DFT results

PBEsol run on monoclinic ZnCdV2O7 [C2, No. 5] finished: effective mass of electrons = 1.83 m_e
PBE+D3(BJ) run on berndtite (SnS2) [P-3m1, No. 164], two-dimensional structure, 1L finished: mean NN distance = 2.584 Å, thickness t measured between outermost atomic centres = 2.965 Å, lattice parameter a = 3.667 Å